Mg3MoN4 (magnesium molybdenum nitride) (No. 31), point defect H_i by r²SCAN with HSE06 band edges -> zero phonon line (hole capture at charge -1) 2.69 eV, relaxation energy (hole capture at charge -1) 1.32 eV, emission peak if radiative (hole capture at charge -1) 1.37 eV, emission width at 300 K (hole capture at charge -1) 0.67 eV
Y3Cu3Sb4 (I-43d), Y vacancy, in the growth that favours it most by r²SCAN with HSE06 band edges -> formation energy with Fermi level in mid gap 1.46 eV
baddeleyite-type hafnium(IV) oxide, S_O–H_i complex by DFT-HSE06 (remark: a level of S_O–H_i may be missing) -> net spin moment (charge +3) 0 μB, net spin moment (charge +1) 0 μB, net spin moment (charge -1) 0 μB
CsS4SiTm (No. 19), (010) surface plane, terminated by a half layer of S, with S beneath by r²SCAN+rVV10 (remark: 4f levels left out) -> filled surface states above valence top 0.56 eV, tensile surface stress averaged over directions 0.0 N/m
zinc blende cadmium(II) telluride, Cl_Te–Na_Cd complex by DFT-HSE06 -> binding energy (positive if they attract) (Cl_Te(+1) + Na_Cd(-1) → Cl_Te–Na_Cd(0)) 0.89 eV
CdBe4Te5 (I-4m2), (001) surface, ending in half a plane of Cd over Te, from the bulk band edges by DFT-HSE06 -> electron affinity 1.8 eV
monoclinic sodium metathioantimonite (No. 15), point defect Sb_Na by r²SCAN with HSE06 band edges (remark: further charges may be stable) -> transition level above valence band (+2/+1) 1.48 eV, transition level below conduction band (+2/+1) 0.10 eV, transition level above valence band (+1/0) 1.55 eV, transition level below conduction band (+1/0) 0.02 eV
monoclinic zirconium(IV) oxide (No. 14), point defect Ag_Zr by DD-RSH-CAM -> transition level above valence band (-2/-3) 3.24 eV, transition level below conduction band (-2/-3) 3.04 eV
Ba2InSbSe5 (Cmc21), (100) surface, ending in Ba2InSbSe5 over Ba2InSbSe5, from the bulk band edges by DFT-HSE06 -> electron affinity 3.3 eV
ordered Mg0.8Zn0.2O (No. 12), point defect O_i, at the chemical potential limit most favorable to the defect by r²SCAN with HSE06 band edges (remark: further charges may be stable) -> formation energy with Fermi level in mid gap 3.58 eV
Mg2HgTe3 (magnesium mercury telluride) (No. 9), point defect Te_i, at the chemical potential limit most favorable to the defect by r²SCAN+rVV10 with HSE06 band edges (remark: further charges may be stable) -> formation energy with Fermi level at valence band top (charge -2) 6.12 eV
zinc diselenite (No. 15), (11-1) surface plane, O-terminated, with Se beneath by DFT-r2SCAN -> outer atoms move out from slab middle (O) -0.14 Å
sodium rhenate(VII) (No. 88), (001) surface plane, terminated by 2 O, with NaRe beneath by DFT-r2SCAN -> tensile surface stress averaged over directions 0.6 N/m
CuInO3SSr2 (No. 129), (102) surface plane, O-terminated, with In, SrO and Cu beneath by DFT-r2SCAN -> surface energy 0.7 J/m²